First-principles data

- amorphous SiO2 with 4.1 OH per nm², (cyclopentadienyl)tris(dimethylamido)hafnium adsorbed on a full inhibitor layer of benzotriazole (bound by benzotriazole + OH* → C6H4N3* + H2O; 2.1 per nm²), less one molecule per cell,, 1.45 nm² cell: transition-state theory on ωB97M-V//r2SCAN+rVV10 (remark: not checked against measurements; one patch of a glass that a learned potential made; the reference layer relaxed to a lower form; the slab has a lower form; with estimated vibrations) Arrhenius activation energy for molecular desorption (250 °C) 0.99 eV, decadic logarithm of the molecular desorption rate constant in s⁻¹ at 150 °C 7.3, decadic logarithm of the molecular desorption rate constant in s⁻¹ at 250 °C 9.6, decadic logarithm of the molecular desorption rate constant in s⁻¹ at 350 °C 11.1
- a-TiO2 (4.1 OH/nm²), tricarbonyl(trimethylenemethane)ruthenium adsorbed on a full inhibitor layer of acetylacetone (enol) (bound by Hacac + OH* → C5H7O2* + H2O; 2.0 per nm²), 1.46 nm² supercell: transition-state theory on rev-vdW-DF2//r2SCAN+rVV10 (remark: not checked against measurements; one patch of a glass that a learned potential made; with estimated vibrations) Arrhenius activation energy for molecular desorption (250 °C) 0.59 eV, decadic logarithm of the molecular desorption rate constant in s⁻¹ at 150 °C 10.6, decadic logarithm of the molecular desorption rate constant in s⁻¹ at 250 °C 11.9, decadic logarithm of the molecular desorption rate constant in s⁻¹ at 350 °C 12.8
- clean Ru(0001) surface, tetrakis(dimethylamido)hafnium adsorbed on a full inhibitor layer of diethyl sulfide (bound by Et2S → C2H5S* + C2H5*; 2.5 per nm²), 1.57 nm² supercell: transition-state theory on optB88-vdW//r2SCAN+rVV10 (remark: not checked against measurements; with estimated vibrations) Arrhenius activation energy for molecular desorption (250 °C) 0.95 eV, decadic logarithm of the molecular desorption rate constant in s⁻¹ at 150 °C 7.8, decadic logarithm of the molecular desorption rate constant in s⁻¹ at 250 °C 10.0, decadic logarithm of the molecular desorption rate constant in s⁻¹ at 350 °C 11.4
- a-Al2O3 (7.2 OH/nm²), MoO2Cl2 adsorbed on a full inhibitor layer of (dimethylamino)trimethylsilane (bound by SiMe3(NMe2) + H* → SiC3H9* + C2H7N; 2.7 per nm²), 1.11 nm² supercell: transition-state theory on r2SCAN+rVV10 (remark: not checked against measurements; one patch of a glass that a learned potential made; the slab has a lower form; with estimated vibrations) Arrhenius activation energy for molecular desorption (400 °C) 0.50 eV, log₁₀ of the Arrhenius prefactor for desorption of the intact molecule, in s⁻¹, at 400 °C 16.4, decadic logarithm of the molecular desorption rate constant in s⁻¹ at 250 °C 11.5, decadic logarithm of the molecular desorption rate constant in s⁻¹ at 400 °C 12.7
- a-Si3N4 surface bearing 4.3 NH2 groups and 4.3 NH groups per nm², bis(ethylcyclopentadienyl)ruthenium adsorbed on a full inhibitor layer of pivalic acid (bound by tBuCOOH + NH2* → C5H9O2* + NH3; 3.4 per nm²), less one molecule per cell,, 1.16 nm² supercell: transition-state theory on ωB97M-V//r2SCAN+rVV10 (remark: not checked against measurements; one patch of a glass that a learned potential made; the slab has a lower form; with estimated vibrations) Arrhenius activation energy for molecular desorption (250 °C) 0.90 eV, decadic logarithm of the molecular desorption rate constant in s⁻¹ at 150 °C 7.4, decadic logarithm of the molecular desorption rate constant in s⁻¹ at 250 °C 9.5, decadic logarithm of the molecular desorption rate constant in s⁻¹ at 350 °C 10.9
- m-HfO2(-111) with surface chlorine in both bridging (6.9 nm⁻²) and terminal (2.3 nm⁻²) positions, MoOCl4 adsorbed, 1.31 nm² supercell: transition-state theory on r2SCAN+rVV10 (remark: not checked against measurements; includes the strain of a crowded layer) Arrhenius activation energy for molecular desorption (250 °C) 0.50 eV, log₁₀ of the Arrhenius prefactor for desorption of the intact molecule, in s⁻¹, at 250 °C 16.8, decadic logarithm of the molecular desorption rate constant in s⁻¹ at 150 °C 10.8, decadic logarithm of the molecular desorption rate constant in s⁻¹ at 250 °C 12.0, decadic logarithm of the molecular desorption rate constant in s⁻¹ at 350 °C 12.7
- clean Cu(111) surface, MoCl5 adsorbed on a full inhibitor layer of butanethiol (bound by BuSH → C4H9S* + ½ H2; 6.1 per nm²), less one molecule per cell,, 1.48 nm² supercell: transition-state theory on r2SCAN+rVV10 (remark: not checked against measurements; each molecule is taken to wait as the bound ion; it binds more strongly between the inhibitors; the adsorbed precursor is ionized, so this holds only at about one per cell; with estimated vibrations) Arrhenius activation energy for molecular desorption (400 °C) 1.62 eV, log₁₀ of the Arrhenius prefactor for desorption of the intact molecule, in s⁻¹, at 400 °C 16.8, decadic logarithm of the molecular desorption rate constant in s⁻¹ at 250 °C 1.3, decadic logarithm of the molecular desorption rate constant in s⁻¹ at 400 °C 4.8, decadic logarithm of the molecular desorption rate constant in s⁻¹ at 550 °C 6.9
- O-covered TiN(111) (1 ML O in the sites the next N layer would occupy), 1/3 of the O carrying H, TiCl4 adsorbed, 0.93 nm² supercell: transition-state theory on r2SCAN+rVV10 (remark: not checked against measurements) Arrhenius activation energy for molecular desorption (250 °C) 0.87 eV, log₁₀ of the Arrhenius prefactor for desorption of the intact molecule, in s⁻¹, at 250 °C 17.7, decadic logarithm of the molecular desorption rate constant in s⁻¹ at 150 °C 7.3, decadic logarithm of the molecular desorption rate constant in s⁻¹ at 250 °C 9.3, decadic logarithm of the molecular desorption rate constant in s⁻¹ at 350 °C 10.7, decadic logarithm of the molecular desorption rate constant in s⁻¹ at 450 °C 11.6
- clean W(110) surface, MoO2Cl2 adsorbed on a full inhibitor layer of butanal (bound by butanal → C4H7O* + ½ H2; 4.0 per nm²), less one molecule per cell,, 1.48 nm² supercell: transition-state theory on r2SCAN+rVV10 (remark: not checked against measurements; with estimated vibrations) Arrhenius activation energy for molecular desorption (400 °C) 4.13 eV, log₁₀ of the Arrhenius prefactor for desorption of the intact molecule, in s⁻¹, at 400 °C 18.0, decadic logarithm of the molecular desorption rate constant in s⁻¹ at 250 °C -21.8, decadic logarithm of the molecular desorption rate constant in s⁻¹ at 400 °C -12.9, decadic logarithm of the molecular desorption rate constant in s⁻¹ at 550 °C -7.3
- clean Mo(110) surface, ethanethiol adsorbed, 1.12 nm² supercell: transition-state theory on r2SCAN+rVV10 Arrhenius activation energy for molecular desorption (250 °C) 1.82 eV, log₁₀ of the Arrhenius prefactor for desorption of the intact molecule, in s⁻¹, at 250 °C 17.3, decadic logarithm of the molecular desorption rate constant in s⁻¹ at 150 °C -4.4, decadic logarithm of the molecular desorption rate constant in s⁻¹ at 250 °C -0.2, decadic logarithm of the molecular desorption rate constant in s⁻¹ at 350 °C 2.6, decadic logarithm of the molecular desorption rate constant in s⁻¹ at 450 °C 4.6
- hydroxylated m-ZrO2(-111), bridging OH coverage 4.5 nm⁻², H2O adsorbed on a full inhibitor layer of 3-hexyne (bound by hexyne + H* → C6H11*; 3.0 per nm²), 1.33 nm² supercell: transition-state theory on r2SCAN+rVV10 (remark: this method missed its lab check on layers' densities and losses) Arrhenius activation energy for molecular desorption (250 °C) 1.15 eV, log₁₀ of the Arrhenius prefactor for desorption of the intact molecule, in s⁻¹, at 250 °C 16.9, decadic logarithm of the molecular desorption rate constant in s⁻¹ at 150 °C 3.1, decadic logarithm of the molecular desorption rate constant in s⁻¹ at 250 °C 5.8, decadic logarithm of the molecular desorption rate constant in s⁻¹ at 350 °C 7.6, decadic logarithm of the molecular desorption rate constant in s⁻¹ at 450 °C 8.8